According to LDA, alpha-GeSe (remark: doubtful: it includes the strain energy of another functional's geometry) has an energy of formation of -0.19 eV/atom. Experimentally, it has a formation enthalpy of -50.3 kJ/mol (298.15 K, fluorine combustion calorimetry).
According to LDA, a neutral In vacancy in β-InSe [P63/mmc] (32-atom cell) (remark: doubtful) has a net spin moment of the cell of 0.000 μB and a largest spin moment on one atom of 0.000 μB.
At the PBE level, Be₂ZnF₆ [C222, #21] (remark: doubtful: it includes the strain energy of another functional's geometry) shows an energy of mixing from BeF2 and ZnF2 in the P6222 structure of -0.690 meV/atom.
According to r2SCAN+rVV10, ordered Hf₀.₇₅Zr₀.₂₅Se₂ [P3̄m1, #164] (remark: doubtful: it includes the strain energy of another functional's geometry) has an energy of formation of -1.55 eV/atom.
According to PBEsol, a Cu dopant on a Ni site (CuNi) in millerite (NiS) [R3m, #160] (doped with 16.7% copper) has a lattice constant a of 9.456 Å, a lattice constant c of 3.133 Å, a mean distance from the doped site to its 7 nearest neighbours of 2.403 Å and a change in volume per atom of 2.132 %.
At the LDA level, In3GaTe4 [I422] (remark: doubtful: it includes the strain energy of another functional's geometry) shows an energy of formation of -0.16 eV/atom.
According to PBE, ordered Hf₀.₅Ti₀.₅GeSi [F222, #22] (remark: doubtful: it includes the strain energy of another functional's geometry) has an energy of formation of -0.44 eV/atom.
According to rigid-ion Morse (force field), a (110)-oriented surface of argutite (GeO₂) (6.3-Å-thick slab) has a surface energy of 1.76 J/m2.